Computed values

TASK predicts that Pt5GeP in P4/mmm has a density of states within about 0.4 eV of the Fermi level of 0.383 states/eV per atom. vdW-DF3-opt1 gives LaAl in No. 63 a density of states within about 0.4 eV of the Fermi level of 0.709 states/eV per atom. HSE03 predicts that a neutral C interstitial in LaRu in No. 194 (32-atom cell) (remark: doubtful) has a density of states within about 0.4 eV of the Fermi level of 0.463 states/eV per atom. HSE12s gives a neutral Pt antisite on the Rh site in Mg3RhPt2In3 in No. 157 (54-atom cell) a density of states within about 0.4 eV of the Fermi level of 0.361 states/eV per atom.